Simulation summary

Formula  Method  Result
Zr in place of one Co atom 2.1 Å below the Al/Co-terminated CoAl(110) surface  rev-vdW-DF2  Zr height above the topmost atoms of the clean surface -1.64 Å; off-site relaxation distance of zirconium 0.50 Å; distance from the zirconium atom to its nearest cobalt neighbor 2.44 Å; distance from the zirconium atom to its nearest aluminum neighbor 2.66 Å; q<sub>Bader</sub>(Zr) 0.89 e; max. host atom displacement 0.64 Å
Zr in place of one Mo atom 5.2 Å below the Mo(111) surface  rev-vdW-DF2  Zr height above the topmost atoms of the clean surface -5.13 Å; off-site relaxation distance of zirconium 0.06 Å; distance from the zirconium atom to its nearest molybdenum neighbor 2.70 Å; q<sub>Bader</sub>(Zr) 1.01 e; max. host atom displacement 0.09 Å